Calculated properties

Compound & Space group & Functional & Shear modulus G [GPa] & E [GPa] \\
\hline
tetragonal Cu₂InBSe₄ & I4̄, #82 & PBEsol & 31 & 83 \\
La4NiSn8 & Pmm2 & r2SCAN+rVV10 & 37 & 93 \\
tetragonal CuBe₂GaTe₄ & I4̄, #82 & r2SCAN+rVV10 & 35 & 88 \\
orthorhombic CaMgTl & Pnma, #62 & r2SCAN+rVV10 & 20 & 51 \\
orthorhombic Fe₃Ga₂Si₄ & Cmcm, #63 & r2SCAN & 117 & 290 \\
tetragonal Ti₂NbBi & P4/mmm, #123 & PBEsol & 63 & 163 \\
2H-silver cobalt oxide & P6₃/mmc, #194 & r2SCAN+U+rVV10 & 59 & 160 \\
orthorhombic TiPdSi & Pnma, #62 & r2SCAN & 94 & 241 \\